Computed values

Formula  System  Theory  Remark  Result
low-density amorphous SiO2  reaction Si-O + H2 → Si-H + H-O of one molecule with one Si-O bond, attack on the Si of an SiO4 unit at one 1.63 Å bond chosen for a low saddle point, leaving O shared by 2 Si with a bridging angle of 125°  transition-state theory on r2SCAN+rVV10  not checked against measurements; the glass is a bond-switching model; no tunnelling or back reaction  log10(A/s⁻¹) at 900 °C (ZPE term included in A) 9.0
borophosphosilicate glass with a 3:2:14 molar ratio of boron to phosphorus to silicon (model composition Si28B6P4O75)  reaction P=O + H2 → P(H)-OH of one molecule with one P=O bond, at one 1.45 Å P=O bond picked for a low product, with the attacked P bonded to 4 O, and the double-bonded O to 1 P  transition-state theory on r2SCAN+rVV10  not checked against measurements; the glass is a bond-switching model; other bonds change too; no tunnelling or back reaction  log10(A/s⁻¹) at 900 °C (ZPE term included in A) 12.1
amorphous SiC:H dielectric whose H atomic fraction is 42% (represented by Si40C44H60)  reaction Si-Si + H2S → Si-SH + H-Si of one molecule with one Si-Si bond, at one 2.39 Å bond picked for a low product, with the attacked Si bonded to 2 C and 2 Si, and the leaving Si to 1 H, 2 C and 1 Si at angles of 98°, 116° and 116° to the bond  transition-state theory on r2SCAN+rVV10  not checked against measurements; the glass is a bond-switching model; other bonds change too; no tunnelling or back reaction  log10(A/s⁻¹) at 900 °C (ZPE term included in A) 13.2
amorphous GeS2  reaction Ge-S + H2 → Ge-H + H-S of one molecule with one Ge-S bond, at one 2.26 Å bond picked as typical, with the attacked Ge bonded to 4 S, and the leaving S to 2 Ge at an angle of 83° to the bond  transition-state theory on r2SCAN+rVV10  not checked against measurements; a learned potential made the glass; no tunnelling or back reaction  log10(A/s⁻¹) at 25 °C (ZPE term included in A) 10.5; log10 of the reaction rate constant k in s⁻¹ at 400 °C, starting from the molecular precursor state beside the bond -5.0; log10 of the rate in s⁻¹, normalized per bond, at the equilibrium gas loading for 1 bar and 400 °C -8.3; log10(A/s⁻¹) at 400 °C (ZPE term included in A) 10.4; log10 of the reaction rate constant k in s⁻¹ at 900 °C, starting from the molecular precursor state beside the bond 1.4; log10 of the rate in s⁻¹, normalized per bond, at the equilibrium gas loading for 1 bar and 900 °C -1.6